Calculated properties

ordered Mg0.5Zn0.5Te in Pmn2_1 by r2SCAN+rVV10 and r2SCAN -> largest squared electromechanical coupling factor for thickness-shear vibration 0.2 %, largest thin-film piezoelectric coefficient e31,f 0.06 C/m2, maximum piezoelectric energy-harvesting figure of merit (FOM) 0.05 GPa
Sn3(PO4)F3 in R3 by r2SCAN -> largest squared electromechanical coupling factor for thickness-shear vibration 27.2 %, largest thin-film piezoelectric coefficient e31,f 0.87 C/m2, maximum piezoelectric energy-harvesting figure of merit (FOM) 4.0 GPa
gamma-TeO2 in P2_12_12_1 by r2SCAN -> largest squared electromechanical coupling factor for thickness-shear vibration 1.5 %, largest thin-film piezoelectric coefficient e31,f 0.53 C/m2, maximum piezoelectric energy-harvesting figure of merit (FOM) 2.5 GPa
CuInAl4S8 (copper indium aluminum sulfide) in R3m by r2SCAN -> largest squared electromechanical coupling factor for thickness-shear vibration 0.1 %, largest thin-film piezoelectric coefficient e31,f 0.08 C/m2, maximum piezoelectric energy-harvesting figure of merit (FOM) 0.07 GPa
BaAl2O4 (barium aluminum oxide) in Ama2 by r2SCAN -> largest squared electromechanical coupling factor for thickness-shear vibration 4.8 %, largest thin-film piezoelectric coefficient e31,f 0.91 C/m2, maximum piezoelectric energy-harvesting figure of merit (FOM) 10.2 GPa
CuCoAs2O7 in P1 by r2SCAN+U and HSE06 -> largest squared electromechanical coupling factor for thickness-shear vibration 7.3 %, largest thin-film piezoelectric coefficient e31,f 1.01 C/m2, maximum piezoelectric energy-harvesting figure of merit (FOM) 8.2 GPa
Cu2C5NH4SCl in Pc by r2SCAN -> largest squared electromechanical coupling factor for thickness-shear vibration 4.1 %, largest thin-film piezoelectric coefficient e31,f 0.27 C/m2, maximum piezoelectric energy-harvesting figure of merit (FOM) 1.3 GPa
ordered Sn0.5Ge0.5Se2 in P-42c by r2SCAN+rVV10 and r2SCAN -> largest squared electromechanical coupling factor for thickness-shear vibration 0.4 %, largest thin-film piezoelectric coefficient e31,f 0.11 C/m2, maximum piezoelectric energy-harvesting figure of merit (FOM) 0.13 GPa
chalcopyrite CdSiAs2 in I-42d by r2SCAN -> largest squared electromechanical coupling factor for thickness-shear vibration 0.3 %, largest thin-film piezoelectric coefficient e31,f 0.15 C/m2, maximum piezoelectric energy-harvesting figure of merit (FOM) 0.2 GPa
NaLiB4O7 in Fdd2 by r2SCAN -> largest squared electromechanical coupling factor for thickness-shear vibration 9.4 %, largest thin-film piezoelectric coefficient e31,f 0.80 C/m2, maximum piezoelectric energy-harvesting figure of merit (FOM) 11.8 GPa
ordered SnSe0.5S0.5 in Pmc2_1 by r2SCAN+rVV10 and r2SCAN -> largest squared electromechanical coupling factor for thickness-shear vibration 2.4 %, largest thin-film piezoelectric coefficient e31,f 0.35 C/m2, maximum piezoelectric energy-harvesting figure of merit (FOM) 0.42 GPa
ordered Mg0.5Hg0.5Se in Cm by r2SCAN+rVV10 and r2SCAN -> largest squared electromechanical coupling factor for thickness-shear vibration 4.0 %, largest thin-film piezoelectric coefficient e31,f 0.39 C/m2, maximum piezoelectric energy-harvesting figure of merit (FOM) 1.3 GPa